DFT results

HSE06 hybrid DFT run on h-boron nitride in #194, nitrogen-on-boron antisite defect, at the measured lattice, charge +1, spin 1/2, about D3h symmetry, nucleus: B with 3 N at 1.45 Å, 3.63 Å from the atom with the most spin, mean of 6 alike (remark: in a test radical the isotropic part was over 25% off the all-electron value) finished: ¹¹B isotropic HFCC = 0.02 MHz, ¹¹B anisotropic hyperfine constant b (A∥ = a + 2b) = 0.41 MHz
r2SCAN on HSE06 geometries run on wurtzite gallium nitride in #186, complex of manganese on the gallium site and boron on the gallium site, charge +1, spin 3/2, about C1 symmetry, nucleus: B with 4 N at 1.65 to 1.67 Å, part of the defect, 3.15 Å from the atom with the most spin (remark: in a test radical the isotropic part was over 25% off the all-electron value) finished: ¹¹B isotropic HFCC = 6.12 MHz, ¹¹B anisotropic hyperfine constant b (A∥ = a + 2b) = 1.03 MHz
r2SCAN on HSE06 geometries run on C in Fd-3m, B on C's site next to Be on C's site, charge 0, spin 1/2, about Cs symmetry, nucleus: B with 3 C at 1.53 to 1.54 Å and 1 Be at 2.03 Å, part of the defect, 2.82 Å from the atom with the most spin (remark: probably depends on the cell's size; in a test radical the isotropic part was over 25% off the all-electron value) finished: ¹¹B isotropic HFCC = -2.74 MHz, ¹¹B anisotropic hyperfine constant b (A∥ = a + 2b) = 1.52 MHz
r2SCAN on HSE06 geometries run on magnesium oxide in #225, complex of gallium on the magnesium site and boron on the magnesium site, charge +1, spin 1/2, about Cs symmetry, nucleus: B with 3 O at 1.53 Å and 3 Mg at 2.53 Å, part of the defect and with the most spin (remark: this charge is never the stable one; in a test radical the isotropic part was over 25% off the all-electron value) finished: ¹¹B isotropic HFCC = 685 MHz, ¹¹B anisotropic hyperfine constant b (A∥ = a + 2b) = 37.9 MHz
HSE06 hybrid DFT run on cubic indium phosphide in #216, complex of an interstitial hydrogen atom and boron on the indium site, charge 0, spin 1/2, about C3v symmetry, nucleus: B with 1 H at 1.27 Å and 3 P at 2.04 Å, part of the defect, 3.21 Å from the atom with the most spin (remark: this charge is never the stable one; in a test radical the isotropic part was over 25% off the all-electron value) finished: ¹¹B isotropic HFCC = 103 MHz, ¹¹B anisotropic hyperfine constant b (A∥ = a + 2b) = 14.1 MHz
DD-PBE0 on HSE06 geometries run on w-aluminum nitride, complex of boron on the aluminum site and boron on the aluminum site, charge -1, spin 1/2, about C1 symmetry, nucleus: B with 4 N at 1.52 to 1.72 Å, part of the defect, 3.79 Å from the atom with the most spin (remark: this charge is never the stable one) finished: ¹¹B isotropic HFCC = -0.14 MHz, ¹¹B anisotropic hyperfine constant b (A∥ = a + 2b) = 0.27 MHz, ¹¹B quadrupolar coupling constant CQ = -1.38 MHz, spin-up minus spin-down electron count in the atom's Voronoi cell = 0.000 electrons